DFT results

crystal; space group; theory; result
AuBa₂N; R3̄m, rhombohedral; MACE-MPA-0 (machine-learned potential); "shear modulus (Hill average) 15.45 GPa; Young's modulus (Hill average) 40.59 GPa; elastic constant C11 56.49 GPa; elastic constant C12 26.79 GPa; elastic constant C13 25.32 GPa; elastic constant C33 59.09 GPa"
Zn2Sn2As3Sb; C2; PET-MAD-S 1.6 (machine-learned potential); "shear modulus (Hill average) 30.26 GPa; Young's modulus (Hill average) 76.60 GPa; Poisson's ratio (Hill average) 0.266; longitudinal speed of sound in a polycrystal 4.134 km/s; transverse speed of sound in a polycrystal 2.335 km/s; elastic Debye temperature 258.6 K"